First-principles data

Formula; Case; Functional; Remark; Result
Si(100)-(2×1) surface with every surface dimer terminated by one Br per atom; etch step (*Si)2(*SiBr)SiBr + F(g) → (*Si)2SiBrF + *SiBr• (F• breaking the Si-Si dimer bond), 1.18 nm² surface cell; rev-vdW-DF2//r2SCAN+rVV10; not checked against measurements; "adsorption energy before reaction (negative if bound) -1.23 eV; reaction energy (from the separated reactants to the product, at the best site found) -3.75 eV"
amorphous Si3N4 substrate covered with NH2 at 4.3 per nm² and NH at 4.3 per nm²; etch step (*N)2(*NH)Si(OH) + H2O(g) → (*N)(*NH)Si(OH)2 + *NH (H2O breaking the Si-N back bond (to *N)), attack on the 1.86 Å bond of the Si with pre-reaction bonds to O (1.64 Å) and N (1.71, 1.79, 1.86 Å), in a cell of 1.16 nm²; r2SCAN+rVV10; "not checked against measurements; one patch of a glass that a learned potential made; one site of one small amorphous model; the surface is metastable, as it has a lower form"; adsorption energy before reaction (negative if bound) -0.77 eV
hydrogen-passivated germanium (111) surface; "reaction Si2Cl6(g) + H* → SiCl3* + SiHCl3(g) (exchange with a surface group; the two bonds swap partners) at a surface Ge atom, 1.25 nm² surface cell"; r2SCAN+rVV10; not checked against measurements; "adsorption energy before reaction (negative if bound) -0.32 eV; reaction energy (from the separated reactants to the separated products) -0.60 eV; reaction energy (from the separated reactants to the adsorbed products, before desorption) -0.91 eV; desorption energy of the gaseous product 0.30 eV"
hydroxylated α-phase Al2O3(0001) at 15.3 bridging OH per nm²; "reaction O-Zr(NEtMe)3* + H2O → O-Zr(NEtMe)2(OH)* + HNEtMe (co-reactant's ligand exchange; following O-H* + Zr(NEtMe)4 → O-Zr(NEtMe)3* + HNEtMe; the grafted Zr is bonded to one O and two OH of the surface), 1.37 nm² supercell"; RPBE//r2SCAN+rVV10; not checked against measurements; "adsorption energy before reaction (negative if bound) -0.13 eV; reaction energy (from the separated reactants to the separated products) -1.35 eV; reaction energy (from the separated reactants to the separated products, at the best site found) -1.42 eV; reaction energy (from the separated reactants to the adsorbed products, before desorption) -0.19 eV; desorption energy of the gaseous product -1.16 eV"
amorphous SiO2 with 4.1 OH per nm²; "etch step (*O)2SiF2 + SF4(g) → (*O)SiF3 + *OSF3 (SF4 breaking the Si-O back bond; once the site has reacted with 1 HF), at the Si that starts bonded to F at 1.57, F at 1.58, O at 1.59 and O at 1.61 Å, whose 1.61 Å bond breaks, 1.45 nm² cell"; HSE06-D3(BJ)//r2SCAN+rVV10 with a ωB97M-V cluster correction; "not checked against measurements; one patch of a glass that a learned potential made; one site of one small amorphous model; the surface is metastable, as it has a lower form"; "adsorption energy before reaction (negative if bound) -0.57 eV; reaction energy (from the separated reactants to the product) -0.28 eV"
AlN (10-10) surface, otherwise clean; "reaction Ga(CH3)3(g) + NH2* → NH(Ga(CH3)2)* + CH4(g) (exchange with a surface group; the two bonds swap partners) at a surface Al atom, adjacent N-H group, surface supercell of 1.23 nm²"; rev-vdW-DF2//r2SCAN+rVV10; "not checked against measurements; the reference surface relaxed to a lower form; the surface rearranged as it relaxed"; adsorption energy before reaction (negative if bound) -1.50 eV
InF3(01-12) slab; ligand transfer F* + SiBr4 → Br* + SiFBr3, which hands Br to a top In atom (originally bonded to 6 F), 1.17 nm² surface cell; RPBE//r2SCAN+rVV10; not checked against measurements; "adsorption energy before reaction (negative if bound) 0.36 eV; reaction energy (from the separated reactants to the separated products) -0.83 eV; reaction energy (from the separated reactants to the adsorbed products, before desorption) -0.22 eV; desorption energy of the gaseous product -0.61 eV"
otherwise clean InP(111)A-2×2; "reaction AsH2C(CH3)3(g) + Cl* → AsHC(CH3)3* + HCl(g) (exchange with a surface group; the molecule's H atom bonds to the surface group's Cl atom, and the rest of the molecule stays on the surface) at a surface In atom, a neighbouring P bears H, 1.80 nm² cell"; RPBE//r2SCAN+rVV10; not checked against measurements; "adsorption energy before reaction (negative if bound) -0.08 eV; reaction energy (from the separated reactants to the separated products) 1.04 eV; reaction energy (from the separated reactants to the adsorbed products, before desorption) 1.17 eV; desorption energy of the gaseous product -0.13 eV"
clean amorphous HfO2 surface; reaction HfCl4 → HfCl3* + Cl* (dissociative adsorption), 1.19 nm² supercell; RPBE//r2SCAN+rVV10; "not checked against measurements; includes a rearrangement of the surface; one patch of a glass that a learned potential made"; adsorption energy before reaction (negative if bound) -1.51 eV
OH- and H-capped Si0.5Ge0.5(100) (each dimer's Si bearing OH, its Ge bearing H, on alternate sides of the row); etch step (*GeH)(*Si)2Si(OH) + H2O(g) → (*GeH)(*Si)Si(OH)2 + *SiH (H2O breaking the Si-Si back bond), site Si initially bonded to O (1.66 Å), Si (2.35 Å), Si (2.37 Å) and Ge (2.47 Å), 1.22 nm² cell; HSE06-D3(BJ)//r2SCAN+rVV10; "not checked against measurements; one random arrangement of the alloy"; "adsorption energy before reaction (negative if bound) -0.62 eV; reaction energy (from the separated reactants to the product) -0.42 eV; reaction energy (from the separated reactants to the product, at the best site found) -0.48 eV"
β-phase Ga2O3(010) surface after hydroxylation, with areal densities of 5.8 nm⁻² for terminal OH and 5.8 nm⁻² for bridging OH; reaction O-H* + Sn(iPr)(NMe2)3 → O-Sn(iPr)(NMe2)2* + HNMe2 (first ligand exchange), 1.37 nm² surface cell; RPBE//r2SCAN+rVV10; not checked against measurements; "adsorption energy before reaction (negative if bound) 0.64 eV; reaction energy (from the separated reactants to the separated products) -0.16 eV; reaction energy (from the separated reactants to the separated products, at the best site found) 0.85 eV; reaction energy (from the separated reactants to the adsorbed products, before desorption) 0.70 eV; desorption energy of the gaseous product -0.87 eV"